DFT results

TiNiGe (Pnma, orthorhombic), at 6 GPa
functional: GGA-PBEsol
longest center-to-vertex distance in the Ni coordination polyhedron: 2.922 Å
ΔV/V_0: -3.062 %

zinc-blende CdSe (F-43m), +1.5% uniaxial strain along [001]
functional: GGA-PBE
strain-induced change in total energy: 0.468 meV atom⁻¹
uniaxial stress (tension positive): 0.386 GPa

KCr2Ir2O8 (C2/m, monoclinic)
functional: PBE+U
E_form: -1.7 eV per atom

AuCd (P-6m2)
functional: PBEsol+SOC
remark: doubtful
Fermi-surface average of v_F: 11.60 10⁵ m/s

chalcopyrite silver gallium telluride
functional: GGA-PBEsol
Hill-averaged shear modulus G_H: 18.12 GPa
Young's modulus E in the Hill approximation: 48.41 GPa
elastic constant C11: 65.70 GPa
elastic constant C12: 41.68 GPa
elastic constant C13: 41.49 GPa

Ti3PtSi4 (Pm, monoclinic), biaxial ε_∥ = +3%, (001) plane
functional: GGA-PBEsol
density of electronic states g(E) within roughly 0.2 eV on either side of the Fermi level: 0.713 states/eV per atom
strain-induced change in total energy: 14.00 meV atom⁻¹
average of the two in-plane principal stresses (tension taken as positive): 4.795 GPa

Ga3P2As (Cc, monoclinic), biaxial ε_∥ = -1%, (001) plane
functional: GGA-PBE
volume per atom: 22 A^3/atom

BiTeI (bismuth telluroiodide), ultrathin sheet
functional: PBEsol+D3
remark: doubtful
electron affinity: 4.0 eV